Crystal; Case; Method; Remark; ⁷⁵As NQCC [MHz]; Voronoi spin population of the atom [electrons]
zinc blende gallium(III) arsenide; B-for-Ga substitution complexed with Ga on the As site (B_Ga–Ga_As), charge +1, spin 1/2, about Cs symmetry, nucleus: As with 1 B at 2.14 Å and 3 Ga at 2.47 to 2.49 Å, 3.47 Å from the atom with the most spin, mean of 2 alike; r2SCAN on HSE06 geometries; probably depends on the cell's size; 22.9; 0.011